Computed values

Calculations on planar-constrained hexagonal h-AlN with 4.17% of the cations replaced by B (in-plane cell vectors of the wurtzite phase's (0001) plane scaled by -3% biaxial strain, one special quasi-random Al₄₆B₂N₄₈ cell) with GGA-PBEsol (remark: the same calculation in HSE06 missed its lab check) yield a calculated energy gap (counting any defect levels) of 3.78 eV. Calculations on a Si atom (in C4H13N2Si; bonded to H and 2 N, and to N of the surface) of reacted SiH(NMe2)3 (split into C4H13N2Si (on Al and N) and C2H6N (on Al)) on bare AlN(10-10) (coverage 1.08 per nm²) with r2SCAN on r2SCAN+rVV10 geometries (remark: other products may be lower) yield a Si Bader charge (ground state) of 2.91 e, a net Bader charge of the core-ionized silicon atom, core-hole charge included of 2.54 e and a Bader electrons gained by the adsorbate upon core-hole creation (overestimates the charge transfer) of 0.39. With DLPNO-CCSD(T)/CBS//B3LYP-D4 plus ωB97M-V/SMD solvation, we obtain for the solution reaction H₂O + P(O)(OH)₂(OB(OH)₂) → H₃PO₄ + B(OH)₃ (solvent: water) (1 M undissociated species in pure water, implicit solvent only) (remark: checked against only a few measurements) a ΔrG(25 °C) of -16.2 kJ/mol. With CCSD(T)//ωB97X-D3(BJ), we obtain for the gas-phase dissociative ionization e⁻ + CF2=CH → CF2 + CH⁺ + 2 e⁻ (parent molecule: 2,2-difluorovinyl radical) (remark: not checked against measurements) a minimum energy thermochemically required for the reaction at 0 K of 15.38 eV. With LAK on r2SCAN geometries, we obtain for an O atom (bonded to 3 In and 1 Zn; to 2 In and 1 Zn without the defect; 3.29 Å from the defect) at interstitial H (charge -1; as H on metal; nearest metals Zn at 1.6 Å, In at 2.0 Å, Ga at 2.9 Å, Ga at 3.1 Å and In at 3.3 Å) in amorphous InGaZnO4 of low density (5.24 g/cm³) (remark: such values missed their lab check; a learned potential made the glass; usually not the lowest form at this charge) a ¹⁷O NMR quadrupolar coupling parameter C_Q of -3.07 MHz. With HSE, we obtain for N_S in free-standing puckered monolayer SnS (remark: such sites, shapes and spins missed their lab check) an overall spin moment when the charge is +1 of 0.0 Bohr magnetons, a d(N–Sn) to the nearest neighbour at q = +1 of 2.01 Å, a Bader charge on N (q = +1) of -1.56 e, an overall spin moment when the charge is 0 of 1 Bohr magnetons, a d(N–Sn) to the nearest neighbour at q = 0 of 2.04 Å and a Bader charge on N (q = 0) of -1.52 e. With PBEsol + Boltzmann transport with electron-phonon scattering, we obtain for LiRh2Ge (Fm-3m) (remark: the same calculation in r2SCAN missed its lab check on Hall coefficients for a constant mean free path) an ordinary low-field Hall coefficient RH at 295 K (negative for electrons) of 2.91 ×10⁻¹⁰ m³/C and a phonon-limited Hall mobility μH at 295 K of 87 cm2/V·s. Calculations on SiCl* + H* → HCl* + Si* on tetragonal MoSi₂ (112), Si-terminated surface with optB88-vdW//rev-vdW-DF2 (remark: the same calculation in rev-vdW-DF2 missed its lab check; the surface itself rearranges) yield an ETS − EIS, with the reactants adsorbed separately as the initial state of 1.54 eV.